Computed values

r2SCAN+rVV10 gives the (110) surface of HfRhNiSn (space group F-43m) (4.5 Å film) an E_surf of 1.72 J/m².